Relaxed structures from a DFT study of SiH2F2 adsorbed on Si-terminated HfSi(210) (axes b < c < a)

They can include metastable forms and reference structures, such as a clean host or a free molecule. Learned potentials proposed many of the starting structures, and made any amorphous part.

A slab (F2H2Hf24Si25), relaxed in rev-vdW-DF2 with the first 20 atoms held:
53
Lattice="11.48 0 0 -4.7718 9.3161 0 0 0 22.5" pbc="T T F"
Si 0.788 1.233 6
Si 4.815 4.577 6
Si -1.598 5.891 6
Si 2.429 9.235 6
Hf 9.566 1.217 6.156
Hf 3.223 2.393 6.156
Hf 7.18 5.875 6.156
Hf 0.837 7.051 6.156
Hf 6.514 2.595 6.669
Hf 0.172 3.771 6.669
Hf 4.129 7.253 6.669
Hf -2.214 8.428 6.669
Si 4.923 0.411 6.825
Si 8.95 3.754 6.825
Si 2.537 5.069 6.825
Si 6.564 8.412 6.825
Si 2.329 3.303 8.543
Si 7.395 4.618 8.543
Si -0.057 7.961 8.543
Si 5.009 9.276 8.543
Hf 0.739 1.111 8.754
Hf 4.689 4.621 8.755
Hf -1.658 5.765 8.77
Hf 2.302 9.279 8.757
Hf 4.024 1.333 9.221
Hf 9.179 2.479 9.243
Hf 1.644 5.997 9.243
Hf 6.789 7.143 9.246
Si -2.313 8.417 9.35
Si 6.453 2.534 9.367
Si 0.074 3.764 9.353
Si 4.057 7.194 9.368
Hf 2.246 3.344 11.18
Hf -0.138 8 11.182
Hf 4.978 9.207 11.18
Si -0.138 2.083 11.341
Si 4.934 3.305 11.303
Hf 7.336 4.539 11.291
Si -2.529 6.75 11.381
Si 2.568 7.981 11.353
Hf 1.614 0.113 11.625
Hf 6.753 1.24 11.636
Hf -0.776 4.752 11.643
Hf 4.395 5.889 11.69
Si 4.006 1.206 12.048
Si 9.069 2.522 12.04
Si 6.67 7.303 12.003
Si 1.607 5.859 12.06
H 7.48 4.36 13.249
Si 6.038 4.937 13.702
H 4.544 5.603 13.655
F 5.589 3.606 14.509
F 6.606 5.903 14.864

A slab (F2H2Hf24Si25), relaxed in rev-vdW-DF2 with the first 20 atoms held:
53
Lattice="11.48 0 0 -4.7718 9.3161 0 0 0 22.5" pbc="T T F"
Si 0.788 1.233 6
Si 4.815 4.577 6
Si -1.598 5.891 6
Si 2.429 9.235 6
Hf 9.566 1.217 6.156
Hf 3.223 2.393 6.156
Hf 7.18 5.875 6.156
Hf 0.837 7.051 6.156
Hf 6.514 2.595 6.669
Hf 0.172 3.771 6.669
Hf 4.129 7.253 6.669
Hf -2.214 8.428 6.669
Si 4.923 0.411 6.825
Si 8.95 3.754 6.825
Si 2.537 5.069 6.825
Si 6.564 8.412 6.825
Si 2.329 3.303 8.543
Si 7.395 4.618 8.543
Si -0.057 7.961 8.543
Si 5.009 9.276 8.543
Hf 0.737 1.11 8.761
Hf 4.683 4.611 8.753
Hf -1.643 5.767 8.759
Hf 2.291 9.265 8.761
Hf 4.037 1.345 9.228
Hf 1.644 6 9.229
Hf 9.17 2.484 9.252
Si 0.075 3.761 9.35
Hf 6.795 7.149 9.251
Si 6.452 2.534 9.369
Si 4.067 7.182 9.351
Si -2.303 8.426 9.36
Hf 2.235 3.341 11.169
Hf 7.374 4.539 11.192
Hf 4.983 9.183 11.19
Si -0.159 2.081 11.349
Si -2.54 6.738 11.333
Si 2.588 7.946 11.313
Hf -0.142 8.027 11.285
Si 4.962 3.329 11.351
Hf 1.576 0.088 11.637
Hf -0.794 4.741 11.634
Hf 4.36 5.897 11.626
Hf 6.731 1.211 11.697
Si 3.918 1.267 11.997
Si 1.634 5.814 12.024
Si 9.041 2.553 12.064
Si 6.659 7.197 12.064
H -0.256 7.864 13.26
H 6.671 0.899 13.653
Si 0.819 8.992 13.713
F 1.782 8.008 14.562
F 4.663 0.337 14.86

A slab (F2H2Hf24Si25), relaxed in rev-vdW-DF2 with the first 20 atoms held:
53
Lattice="11.48 0 0 -4.7718 9.3161 0 0 0 22.5" pbc="T T F"
Si 0.788 1.233 6
Si 4.815 4.577 6
Si -1.598 5.891 6
Si 2.429 9.235 6
Hf 9.566 1.217 6.156
Hf 3.223 2.393 6.156
Hf 7.18 5.875 6.156
Hf 0.837 7.051 6.156
Hf 6.514 2.595 6.669
Hf 0.172 3.771 6.669
Hf 4.129 7.253 6.669
Hf -2.214 8.428 6.669
Si 4.923 0.411 6.825
Si 8.95 3.754 6.825
Si 2.537 5.069 6.825
Si 6.564 8.412 6.825
Si 2.329 3.303 8.543
Si 7.395 4.618 8.543
Si -0.057 7.961 8.543
Si 5.009 9.276 8.543
Hf 0.738 1.11 8.757
Hf 4.685 4.61 8.758
Hf -1.641 5.767 8.754
Hf 2.292 9.267 8.759
Hf 4.037 1.342 9.237
Hf 9.169 2.482 9.247
Hf 1.647 6.001 9.231
Hf 6.792 7.149 9.247
Si 0.074 3.762 9.347
Si 6.456 2.527 9.384
Si 4.068 7.182 9.351
Si -2.306 8.427 9.354
Hf 2.233 3.349 11.17
Hf 7.374 4.537 11.188
Hf 4.989 9.188 11.188
Si -0.153 2.087 11.338
Si -2.548 6.737 11.307
Si 2.589 7.943 11.305
Hf -0.149 8.035 11.282
Si 4.964 3.324 11.355
Hf 1.565 0.086 11.624
Hf -0.789 4.75 11.63
Hf 4.363 5.897 11.624
Hf 6.728 1.219 11.761
Si 3.895 1.267 12.008
Si 1.635 5.822 12.03
Si 9.057 2.562 12.05
Si 6.661 7.197 12.065
H -0.461 7.791 13.214
Si 0.567 8.922 13.8
F 6.602 0.901 13.877
F 1.492 7.881 14.635
H 4.434 0.239 14.791

A slab (F2H2Hf24Si25), relaxed in rev-vdW-DF2 with the first 20 atoms held:
53
Lattice="11.48 0 0 -4.7718 9.3161 0 0 0 22.5" pbc="T T F"
Si 0.788 1.233 6
Si 4.815 4.577 6
Si -1.598 5.891 6
Si 2.429 9.235 6
Hf 9.566 1.217 6.156
Hf 3.223 2.393 6.156
Hf 7.18 5.875 6.156
Hf 0.837 7.051 6.156
Hf 6.514 2.595 6.669
Hf 0.172 3.771 6.669
Hf 4.129 7.253 6.669
Hf -2.214 8.428 6.669
Si 4.923 0.411 6.825
Si 8.95 3.754 6.825
Si 2.537 5.069 6.825
Si 6.564 8.412 6.825
Si 2.329 3.303 8.543
Si 7.395 4.618 8.543
Si -0.057 7.961 8.543
Si 5.009 9.276 8.543
Hf 0.737 1.112 8.743
Hf 2.299 9.276 8.75
Hf 4.689 4.618 8.751
Hf -1.648 5.777 8.77
Hf 4.035 1.331 9.235
Hf 9.184 2.481 9.247
Hf 1.639 6 9.237
Hf 6.787 7.143 9.232
Si 0.078 3.764 9.342
Si 4.06 7.185 9.344
Si 6.459 2.523 9.366
Si -2.324 8.434 9.418
Hf 2.241 3.4 11.175
Hf 7.4 4.529 11.181
Hf -0.153 8.001 11.241
Hf 4.992 9.178 11.18
Si -0.134 2.079 11.301
Si 4.999 3.377 11.324
Si 2.577 7.977 11.296
Si -2.538 6.737 11.36
Hf -0.786 4.745 11.622
Hf 4.333 5.906 11.611
Hf 6.782 1.247 11.695
Si 3.909 1.331 11.928
Hf 1.533 0.067 11.979
Si 1.611 5.858 12.044
Si 6.633 7.131 12.022
Si 9.083 2.542 12.06
H 0.079 7.895 13.309
Si 4.784 0.111 13.638
F 1.511 0.153 13.903
F 6.389 0.652 13.918
H 4.218 0.187 15.008

A slab (F2H2Hf24Si25), relaxed in rev-vdW-DF2 with the first 20 atoms held:
53
Lattice="11.48 0 0 -4.7718 9.3161 0 0 0 22.5" pbc="T T F"
Si 0.788 1.233 6
Si 4.815 4.577 6
Si -1.598 5.891 6
Si 2.429 9.235 6
Hf 9.566 1.217 6.156
Hf 3.223 2.393 6.156
Hf 7.18 5.875 6.156
Hf 0.837 7.051 6.156
Hf 6.514 2.595 6.669
Hf 0.172 3.771 6.669
Hf 4.129 7.253 6.669
Hf -2.214 8.428 6.669
Si 4.923 0.411 6.825
Si 8.95 3.754 6.825
Si 2.537 5.069 6.825
Si 6.564 8.412 6.825
Si 2.329 3.303 8.543
Si 7.395 4.618 8.543
Si -0.057 7.961 8.543
Si 5.009 9.276 8.543
Hf 4.69 4.616 8.749
Hf 2.302 9.27 8.749
Hf 0.735 1.113 8.763
Hf -1.659 5.764 8.774
Hf 4.033 1.338 9.235
Hf 9.186 2.488 9.237
Hf 1.638 5.993 9.239
Hf 6.802 7.147 9.243
Si -2.307 8.426 9.346
Si 6.46 2.523 9.359
Si 0.079 3.767 9.38
Si 4.07 7.18 9.352
Hf 2.252 3.341 11.182
Hf -0.141 7.999 11.182
Hf 4.992 9.183 11.174
Si 4.948 3.309 11.305
Hf 7.406 4.503 11.286
Si -2.548 6.778 11.318
Si 2.573 7.972 11.339
Si -0.137 2.09 11.355
Hf 1.595 0.098 11.628
Hf 6.726 1.224 11.625
Hf 4.37 5.902 11.628
Hf -0.818 4.752 11.765
Si 9.045 2.432 11.998
Si 1.635 5.858 12.05
Si 6.649 7.254 12.033
Si 3.992 1.206 12.06
H 6.993 4.484 13.206
Si 8.511 4.733 13.796
F -1.172 4.835 13.887
H 8.291 6.006 14.533
F 8.412 3.545 14.892
